First-principles data

| Formula | Symmetry | Theory | Result |
|---|---|---|---|
| scheelite-type NaReO4 | - | DFT-r2SCAN | net magnetic moment 0.0 μB per atom |
| MgTiN2 | R-3m, rhombohedral | DFT-r2SCAN | formation energy -1.6 eV per atom |
| In7Ga24TiN32 | P-43m, cubic | r2SCANh | net magnetic moment 0.0 μB per atom |
| Ba16Zr3Ti12RuO48 | P1 | DFT-r2SCAN | volume 13 Å³ per atom |
| MgPd2Ag (1 0 0) surface | I4/mmm, tetragonal | DFT-r2SCAN | surface energy 1.3 J/m² |
| CeSn3 (1 1 1) surface | Pm-3m, cubic | RPBE | adsorption energy of whole H2O in RPBE -0.47 eV |
| MgAlO(PO4) | P21/c, monoclinic | DFT-r2SCAN | bulk modulus 90 GPa |
| Cu2SnTeS2 | Imm2 | DFT-HSE06 | computed band gap 0.8 eV |
| CrCu3Si8P12 | P1, triclinic | DFT-r2SCAN | net magnetic moment 0.0 μB per atom |
| Fe2Co2Al | I4/mmm | DFT-r2SCAN | volume 12 Å³ per atom |
| LiCoAs | P4/nmm, tetragonal | DFT-PBEsol | bulk modulus 71 GPa |
| MgSbO2Cl | P21/m, monoclinic | r2SCAN+rVV10 | mean electron effective mass 0.88 electron masses |